Simulation summary

According to WC, a 2D slab of Hf2Zr2P4ICl3 (remark: doubtful: it includes the strain energy of another functional's geometry) has a mixing enthalpy ΔH_mix with respect to HfZrP2Cl2 and HfZrP2I2 in the same 2D structure of 0.698 meV atom⁻¹.